{"formula": "C8H12N2O6", "sg": "P21", "xc": "r²SCAN+rVV10", "mean electron mass [m_e]": 3.40}
{"formula": "CsAg2NbBr8", "sg": "P-1", "xc": "r²SCAN+rVV10", "mean electron mass [m_e]": 1.20}